{"formula": "OH-terminated amorphous HfO2 (6.7 OH nm⁻²)", "case": "C atom (bonded to 3 H and C; the lower in binding energy of 2 such) of intact adsorbed iPrOH, surface coverage 0.84 nm⁻²", "xc": "r2SCAN on r2SCAN+rVV10 geometries", "remark": "one small patch, and a learned potential made the glass", "Bader charge of C (ground state) [e]": 0.01, "Bader charge of C (with the core hole, counting its charge) [e]": -1.11, "adsorbate's gain of Bader electrons with the core hole (which overstates the charge transfer)": 0.09}
{"formula": "amorphous SiO2 with 4.1 OH per nm²", "case": "reaction [C2H2N3]* + Hf(NMe2)4 → NMe2* + [C2H2N3]Hf(NMe2)3 (Hf(NMe2)4 = tetrakis(dimethylamido)hafnium) at a full inhibitor layer of 1,2,4-triazole (bound by triazole + OH* → C2H2N3* + H2O; 3.4 per nm²), 1.45 nm² cell, gas at 10 Pa", "xc": "transition-state theory on rev-vdW-DF2//r2SCAN+rVV10", "remark": "not checked against measurements; from a constrained structure, not a true saddle; one patch of a glass that a learned potential made; the slab has a lower form; with estimated vibrations", "Arrhenius activation energy of the reaction from the adsorbed state (250 °C) [eV]": 0.86, "log10 of the rate constant of the reaction from the adsorbed state in s⁻¹ (250 °C)": 4.9, "log10 of the reverse rate constant in s⁻¹ (250 °C)": -2.0, "log10 of the reaction probability per collision (250 °C)": -9.3}
{"formula": "Gd-doped polar orthorhombic Hf0.5Zr0.5O2 (Pca2₁) with Gd on 6.25% of cation sites and charge-compensating vacancies on 1.56% of O sites", "case": "(111) layer biaxially strained by +3%, one Hf15Zr15Gd2O63 quasirandom cell, no configurational averaging", "xc": "r2SCAN+rVV10", "mean Bader charge of Gd [e]": 2.21, "mean Bader charge of Hf [e]": 2.73, "mean Bader charge of Zr [e]": 2.69, "mean Bader charge of O [e]": -1.36}
{"formula": "cyclo[C(CH2CH3)CH(O)CHCHCHCH]_ads → cyclo[C(CH2CH2)CH(O)CHCHCHCH]_ads + H_ads at the ruthenium (10-15) surface", "xc": "rev-vdW-DF2", "remark": "not checked against measurements", "reaction energy (each species adsorbed separately) [eV]": -0.35}